DFT results

1. Cd2MgZn3S6 (P1): MACE-MPA-0 (machine-learned potential) E_f -0.85 eV atom⁻¹